With r²SCAN, we obtain for Sn2SSe (space group I41/amd) a formation energy of -0.40 eV per atom.
With PET-OMat-S (machine-learned potential), we obtain for TiIrCdAl (space group #216) a compression modulus of 153 GPa.